Task: estimate the r²SCAN+rVV10 result for the band of the Si-O stretch of OH bonded to Si (3 modes per cell) at the reacting site before the step O-H* + Si(nPr)(OMe)3 → O-Si(nPr)(OMe)2* + MeOH on OH-terminated amorphous SiO2 (4.1 OH nm⁻²) (in-plane cell area of 1.5 nm²) (remark: not checked against measurements; one small patch, and a learned potential made the glass; less sure, as it couples to atoms that were held).
Answer: integrated IR absorption intensity per cell, polarised along the surface normal 110 km/mol

Q: What does RPBE give for diffusion of Ru within the plane of the Σ3 (111)/[1-10] symmetric tilt GB of FCC Ir (remark: the same calculation in r2SCAN missed its lab check; not relaxed in its magnetic state)?
A: The ΔE_seg (reference: most stable solute site in bulk Ir, negative = segregation favored) is -0.03 eV.

Task: estimate the RPBE//rev-vdW-DF2 result for the reaction Al(Me-amd)* → Al* + Me-amd* on Al-terminated Ni2Al3(10-11) (Me-amd: N,N'-dimethylacetamidinate).
Answer: reaction barrier measured from the adsorbed reactant 0.59 eV

Task: estimate the PBEsol ΔSCF on r²SCAN+rVV10 geometries result for an N atom (in C8H24N4Ta; bonded to 2 C and Ta, and to W of the surface; one of 3 alike) of the adsorbed product of the step Ta(NMe2)5 → Ta(NMe2)4* + NMe2* on clean W(110) surface (0.88 nm⁻² coverage) (remark: its lab check passed, but had no case like this; the product may have lower forms).
Answer: N 1s BE (vs. E_F, one-point calibration to experiment) 399.36 eV

Q: What does r²SCAN give for hexagonal vanadium aluminum carbide (V2AlC) (P63/mmc) (MAX phase, shear system (10-10)[-12-10], all other stress components held at zero) (remark: not checked against measurements)?
A: The shear strain (engineering) at peak stress is 24.5 %.

Q: What does harmonic transition-state theory on r²SCAN+rVV10//rev-vdW-DF2 give for the surface reaction Si2H6_ads + Cl_ads → SiH3SiH2_ads + HCl_ads on Si-terminated Mo5Si3(110) (remark: the same calculation in rev-vdW-DF2 missed its lab check on barriers; only an estimate, as no saddle converged; a reactant or product has no intact minimum)?
A: The log10 of the reverse rate constant in s⁻¹ at 300 °C, per site at unit coverages is 7.8.

Q: What does r²SCAN on HSE06 geometries give for a ruthenium substitutional on silicon in 3C-CSi (F-43m) (3C polytype, charge +1, spin 1/2, about D2d symmetry, nucleus: Si with 4 C at 1.88 to 1.89 Å, 5.35 Å from the atom with the most spin, mean of 4 alike) (remark: the isotropic part lacks core polarization)?
A: The isotropic part of the ²⁹Si hyperfine tensor is -1.08 MHz and the ²⁹Si anisotropic hyperfine parameter b (with A∥ = a + 2b) is -0.33 MHz.

Task: estimate the PBEsol ΔSCF on r²SCAN+rVV10 geometries result for a C atom (in C5H13InNO; bonded to 2 H and 2 C) of the adsorbed product of the step O-InMe(dmp)* + H2O → O-In(OH)(dmp)* + CH4 (earlier: InMe2(dmp) binds at O-H and loses Me as CH4; dmp = 3-dimethylaminopropyl) on hydroxylated wurtzite ZnO(0001), with 5.6 bridging OH per nm² (coverage 0.92 per nm²) (remark: not checked against measurements; the slab has an unscreened polarization field; the product may have lower forms).
Answer: core-level C 1s binding-energy shift (relative to C bonded to 2 H and 2 C in gaseous InMe2(dmp)) -1.64 eV

Q: What does DD-PBE0 on HSE06 geometries give for interstitial Ir in alpha-Al2O3 (R-3c) (charge -2, spin 1/2, about C1 symmetry, nucleus: Al with 4 O at 1.78 to 1.92 Å and 1 Ir at 2.21 Å, 2.21 Å from the atom with the most spin) (remark: a lower, rearranged state exists)?
A: The ²⁷Al quadrupolar coupling constant is -19.0 MHz and the net spin within the atom's Voronoi cell is -0.005 electrons.

Q: What does r²SCAN give for a Zn atom (bonded to 4 O; 3.61 Å from the defect) (the higher in coupling of 2 such) at an O vacancy holding two H (charge 0; as two H on metals; the missing O was bonded to 2 Ga and 1 Zn; nearest metals Zn at 1.7 Å, Ga at 2.3 Å, Ga at 2.3 Å, Zn at 3.4 Å and Ga at 3.4 Å) in amorphous gallium zinc oxide with an atomic Ga:Zn ratio of 1:2 (remark: such values missed their lab check; a learned potential made the glass)?
A: The zinc-67 quadrupolar coupling C_Q is 26.8 MHz and the electric field gradient asymmetry parameter is 0.11.

Q: What does HSE06 give for a platinum substitutional on titanium in tetragonal O3SrTi (charge +1, spin 1/2, about C1 symmetry, nucleus: O with 2 Ti at 1.88 to 2.04 Å and 2 Sr at 2.66 to 2.68 Å, 4.24 Å from the atom with the most spin) (remark: some of the distortion may be the host's own)?
A: The ¹⁷O A-tensor eigenvalue of smallest magnitude is 0.85 MHz, the principal component of A(¹⁷O) with the second-largest magnitude is 0.92 MHz, the largest-magnitude principal value of the ¹⁷O hyperfine tensor is -8.02 MHz and the core spin-polarisation contribution to A_iso(¹⁷O) is 2.51 MHz.

Q: What does r²SCAN give for C on O's site next to Ca on Zr's site in monoclinic ZrO2 (P21/c) (charge +4, at a 3-fold site of O, C1 symmetry, local vibrational mode: the 2nd highest of 4) (remark: its lab check passed, but had no case like this)?
A: The vibrational frequency in the harmonic approximation is 1453 1/cm and the ω_harm (¹²C → ¹³C at the defect's C) is 1413 1/cm.

Q: What does r²SCAN on r²SCAN+rVV10 geometries give for one Ar atom in a-Hf2Si2O5N2 (at one cell's bottleneck, in a ring of 4 Hf, 1 Si and 5 O atoms, centred 1.85 Å from the nearest atom of the undisturbed glass, closest contact Ar to Hf 2.42 Å) (remark: not checked against measurements; a learned potential made the glass; bonds of the glass change)?
A: The overall permeation barrier along the optimal minimum-energy path (MEP) through the glass, referenced to the isolated gas species is 4.69 eV and the overall diffusion barrier along the optimal minimum-energy path (MEP) through the glass, referenced to the lowest-energy site is 3.51 eV.

Task: estimate the DD-r²SCAN result for Ga on Si's site next to Zn on Si's site in diamond cubic Si (Fd-3m) (net spin 1 μB at charge 0 and 0 μB at charge -1) (remark: depends on the cell's size; such values missed their lab check).
Answer: classical (Franck-Condon) emission energy for radiative electron capture at charge 0 0.86 eV, vertical electron photoionization energy of the defect in charge state -1 0.96 eV, vertical luminescence energy for valence-band hole capture, initial defect charge -1 0.19 eV and vertical excitation energy from the VBM to the defect level, initial charge state 0 0.29 eV

Task: estimate the optB88-vdW//rev-vdW-DF2 result for the reaction RhCp(CO)2* → Rh(CO)2* + (Cp)* on Rh(211) precovered with 7.9 NH per nm² (1.78 nm² cell) (remark: the same calculation in rev-vdW-DF2 missed its lab check on clean surfaces' barriers).
Answer: transition-state level on the energy profile, with the gas-phase reactant as zero -1.94 eV

Task: estimate the r²SCAN result for a regular Si-Si bond with added Cl near the SiO2/Si(001) interface (model 2) (z = 1.9 Å into Si, with z = 0 at interface 1) (remark: one site in one model; the defect moves or rebonds away from this site; its rebonding leaves an atom further out short of a bond; not checked against measurements).
Answer: energy gain on capture of a free Cl atom (positive if bound) without change of the charge state 0 1.83 eV

Task: estimate the LAK + defect scattering theory result for a single additional S atom in orthorhombic titanium silicide (TiSi2) (Fddd) (on the Si sublattice, displacing the host Si, axes ordered a < b < c) (remark: not checked against measurements; less reliable, as a host atom has left its site).
Answer: direction-averaged residual resistivity per atomic percent in the dilute limit 15.6 μΩ cm per at.%

Q: What does optB88-vdW//rev-vdW-DF2 give for (CH3)3CNH2 adsorbed on Mo(110) precovered with 2.3 (Cp) per nm² (1.75 nm² cell) (remark: the same calculation in rev-vdW-DF2 missed its lab check on clean surfaces)?
A: The adsorption energy E_ads (negative = bound) is -1.16 eV.

Task: estimate the optB88-vdW//rev-vdW-DF2 result for the reaction Cu(hfac)2(g) + Si2H6(g) → Cu(s) + 2 SiH3OC(CF3)(CHC(CF3)(O))(g) (hfac: hexafluoroacetylacetonate) (remark: this method missed its lab check, putting depositions too far uphill).
Answer: reaction energy (electronic) -1.63 eV, reaction Gibbs energy at 200 °C with all gaseous species at partial pressures of 1 bar -1.74 eV, reaction Gibbs energy at 300 °C with all gaseous species at partial pressures of 1 bar -1.78 eV and reaction Gibbs energy at 400 °C with all gaseous species at partial pressures of 1 bar -1.82 eV

Task: estimate the HSE06 ΔSCF result for an O atom (bonded to 1 H at 0.97 Å, 2 Zn at 2.00 to 2.10 Å and 1 In at 2.24 Å; bonded to the added H; 2.6 Å into the amorphous InGaZnO4 from the interface) at an O vacancy with added H and F (charge +2; 0.9 Å into the amorphous InGaZnO4 from the interface) in a stack of a-SiO2/a-InGaZnO4 stack (model 2) (remark: atoms' shifts narrowly missed their lab check; one small model of the interface).
Answer: O 1s core-electron binding energy shift (ΔCEBE), zeroed at the interior average of the amorphous InGaZnO4 film without the defect 2.69 eV

Task: estimate the r²SCAN result for a complex of a fluorine substitutional on oxygen and a lanthanum substitutional on zirconium in ordered Hf0.5Zr0.5O2 (Pc) (0 charge state, polar o-phase, Hf and Zr ordered on alternate (001) planes, O site with O–Zr = 2.04–2.16 Å (×2) and O–Hf = 2.13 Å (×1)).
Answer: Bader effective charge of an individual O atom at a distance of 3.1 Å from the defect center -1.34 e, Bader effective charge of an individual O atom at a distance of 3.2 Å from the defect center -1.34 e, Bader effective charge of an individual O atom at a distance of 3.3 Å from the defect center -1.33 e, Bader effective charge of an individual O atom at a distance of 3.4 Å from the defect center -1.33 e, Bader effective charge of an individual O atom at a distance of 3.5 Å from the defect center -1.33 e and Bader effective charge of an individual O atom at a distance of 4.7 Å from the defect center -1.34 e

Q: What does DD-PBE0 on r²SCAN+rVV10 geometries give for a (110) CaTiO3/CaHfO3 perovskite SL (1/1 cation-plane stacking, zero stress, P21/c symmetry) (remark: not checked against measurements)?
A: The calculated band-gap energy is 5.32 eV.

Task: estimate the rev-vdW-DF2//r²SCAN+rVV10 result for the etch step (*Ge)(*GeH)2Ge• + COF2(g) → (*Ge)(*GeH)2GeF + COF(g) (the dangling bond taking F from COF2) on H-covered Ge(110) with one adatom bound to each topmost Ge (simulation cell of 1.36 nm²) (remark: not checked against measurements).
Answer: pre-reaction adsorption energy (negative = favorable) -0.17 eV, reaction energy from separated reactants to separated products 0.48 eV, reaction energy from separated reactants to adsorbed products 0.27 eV and energy required to desorb the volatile reaction product 0.20 eV

Q: What does LAK on r²SCAN geometries give for an O atom (bonded to 1 In and 3 Zn; 2.83 Å from the defect) at an O vacancy (charge 0; the missing O was bonded to 1 In and 3 Zn; nearest metals Zn at 1.7 Å, Zn at 1.7 Å, Zn at 1.7 Å, In at 2.5 Å and In at 3.4 Å) in amorphous In-Zn oxide (In:Zn = 1:5) (remark: such values missed their lab check; a learned potential made the glass)?
A: The ¹⁷O quadrupolar coupling constant C_Q is 0.91 MHz.

Task: estimate the r²SCAN with semicore states result for a Ga atom (bonded to 4 O at 1.83 to 1.88 Å) in amorphous Ga-Zn oxide (Ga:Zn = 1:5) (defect-free, quenched sample 5) (remark: such values missed their lab check; a learned potential made the glass; the sign means little, as η is near 1).
Answer: ⁷¹Ga quadrupole coupling constant (C_Q) -9.3 MHz

Task: estimate the r²SCAN result for a vacant O site near the interface of SiO2 on both polar faces of GaN (3.0 Å into the amorphous SiO2 from interface 1, the Ga face, (0001), of GaN against SiO2, total charge 0, reaction: among the atoms of Si-Si + a free H atom, a step that breaks Ga-O and forms Si-H) (remark: one path at one site in one model; a more direct path may be much lower; a doubtful saddle; no saddle lies above both ends; not checked against measurements).
Answer: E_TS relative to the isolated neutral site and a free H atom -1.24 eV

Task: estimate the RPBE on r²SCAN+rVV10 geometries result for the short-circuited W(110)/Pca2_1-Hf0.5Zr0.5O2(001)/W(110) heterostructure (8 cation planes thick, ordered alloy, bcc W strained to fit the film, abrupt single-domain model, polarization counted from cubic fluorite, with Hf in place of all the outermost cations at its top interface, polarized away from the top interface) (remark: not checked against measurements).
Answer: n-type Schottky barrier shift at the top interface with respect to the stoichiometric case -0.07 eV

Q: What does HSE06 ΔSCF on r²SCAN geometries give for an O atom (neighbours Ga at 1.81 Å (which has 4 O), Ga at 1.91 Å (4 O), Ga at 2.01 Å (6 O); 3.63 Å from the defect) at an O vacancy (charge 0; the missing O was bonded to 3 Ga; nearest metals Ga at 1.4 Å, Ga at 1.8 Å, Ga at 2.2 Å, Ga at 3.4 Å and Ga at 3.4 Å) in amorphous indium gallium oxide with an atomic In:Ga ratio of 1:5 (remark: not checked against measurements; a learned potential made the glass)?
A: The oxygen 1s core-level binding energy minus its mean value in the film without defects is 0.15 eV.

Task: estimate the RPBE result for a single Mn adatom on 1.5% biaxially tensile-strained Ta(110) (remark: the same calculation in r2SCAN+rVV10 missed its lab check on metal adatoms).
Answer: adatom binding energy relative to the free atom (negative = bound) -3.022 eV

Task: estimate the r²SCAN+rVV10 result for a free-standing (001) slab of polar orthorhombic (Pca21) ZrO2 with 6 cation layers (polar along c, 1×2 in-plane supercell, 2 ion pairs adsorbed (OH⁻ on the positive side, H⁺ on the negative side), 2 substitutional dysprosium on zirconium sites and 1 oxygen vacancy per 53 Å² supercell, dopants in the cation plane nearest the negative polar surface) (remark: not checked against measurements; sensitive to the arrangement of H).
Answer: ΔE_vac(doped) − ΔE_vac(undoped) with ΔE_vac taken as positive minus negative polar face -0.18 eV

Q: What does LAK on r²SCAN geometries give for an O atom (bonded to 3 In and 1 Zn at 2.02 to 2.20 Å) in amorphous indium zinc oxide with an atomic In:Zn ratio of 5:1 (melt-quench model no. 5, without defects) (remark: such values missed their lab check; a learned potential made the glass; the sign means little, as η is near 1)?
A: The ¹⁷O quadrupolar coupling constant C_Q is 1.24 MHz.

Task: estimate the G0W0@ωB97X-D3(BJ)//ωB97X-D3(BJ) result for gaseous W(SiMe3)F5 (name: pentafluoro(trimethylsilyl)tungsten) (remark: not checked against measurements).
Answer: ionization energy of occupied level 19, counted from the highest, degenerate levels grouped 18.0 eV, ionization energy of occupied level 20, counted from the highest, degenerate levels grouped 22.6 eV, ionization energy of occupied level 21, counted from the highest, degenerate levels grouped 23.5 eV, ionization energy of occupied level 22, counted from the highest, degenerate levels grouped 36.0 eV and ionization energy of occupied level 23, counted from the highest, degenerate levels grouped 36.9 eV